Simulation summary

1. Pr6Fe13Ag [I4/mcm]: r²SCAN (remark: 4f levels left out) calculated VBM–CBM gap 0.00 eV
2. Sr6PtAu2 [Pnnm]: r²SCAN density of states at the Fermi energy including spin-orbit interaction 0.38 per eV per atom